Simulation summary

Crystal  Space group  System  Method  Remark  E_form [eV]
MgZnSe2  Cm  neutral magnesium-site vacancy (site 2 of 4), 32 atoms per supercell, pure elements as reference  BEEF-vdW  doubtful: it includes the strain energy of another functional's geometry  4.6